- In₆MoO₁₂ (space group #148), O interstitial (Oᵢ): r2SCAN with HSE06 band edges no. of unpaired electrons for defect charge +4 2, no. of unpaired electrons for defect charge +2 0.00
- double perovskite Sr₂ZnWO₆ (space group #14), Al at the Zn position (Al(Zn)), under the most favorable growth conditions for the defect: r2SCAN with HSE06 band edges (remark: further charges may be stable; The perfect crystal gains by a distortion that a defect or a carrier set off in another calculation, so it is probably unstable at 0 K, and these numbers are for the undistorted form) defect formation energy at mid-gap -0.84 eV
- Sr2Hf3O8 (space group C2/m), Hf on Sr's site: r2SCAN with HSE06 band edges (remark: further charges may be stable) (−1/−2) charge transition level below the CBM 0.40 eV, (−2/−3) charge transition level below the CBM 0.17 eV
- diamond-cubic Ge (space group Fd-3m), Te on Ge's site: DFT-HSE06 (remark: further charges may be stable) zero-phonon line for hole capture in charge state +1 0.51 eV, Franck–Condon shift for hole capture at charge +1 0.15 eV, mean energy of the phonons coupled to hole capture by a centre of charge +1 26 meV, emission peak energy for radiative hole capture in charge state +1 0.37 eV, full width at half maximum of the emission band at room temperature for hole capture at charge +1 0.21 eV
- YCoRh₂B (space group #123): r2SCAN+SOC Y orbital magnetic moment (spin quantization axis along c) -0.003 μ_B, mL(Y) with spins along the a direction -0.001 μ_B
- CoIrCl₆ (space group #1): r2SCAN+U+rVV10 principal component of the electric field gradient at the iridium site 4.66 ×10²¹ V/m², (Vxx − Vyy)/Vzz at the Ir site 0.68
- LaNiIr₂Al₄ (space group #166), iridium-193 Mössbauer spectra: DFT-r2SCAN quadrupole splitting ΔEQ of Ir 0.41 mm/s, principal component of the electric field gradient at the iridium site 2.66 ×10²¹ V/m², (Vxx − Vyy)/Vzz at the Ir site 0.00
- Mg₈Au₂Ge (space group #71), gold-197 Mössbauer spectra: DFT-r2SCAN quadrupole splitting ΔEQ of Au 0.65 mm/s, principal component of the electric field gradient at the gold site 5.86 ×10²¹ V/m², (Vxx − Vyy)/Vzz at the Au site 0.50
- Sr₂CuAl (space group #160): r2SCAN+rVV10 magnitude of e²qQ/h at the Al site 7.40 MHz, highest Al NQR frequency 2.22 MHz
- V₃Co₂Pt₂ (space group #65): DFT-r2SCAN minimum Co–Co interatomic distance 2.28 angstrom, minimum vanadium–cobalt bond distance d_min 2.52 angstrom, minimum cobalt–platinum bond distance d_min 2.53 angstrom, minimum V–V interatomic distance 2.69 angstrom
- CuGaS₂(101) [I4̄2d] deposited on ZnGeP₂(101) [I4̄2d], coincidence cell 2: r2SCAN+rVV10 interface dipole 0.17 eV
- C₃₀H₂₄MnN₄O₈ (space group #2): r2SCAN+SOC magnetic anisotropy constant K 0.0016 MJ/m³, magnetic anisotropy ΔE 0.0065 meV per magnetic atom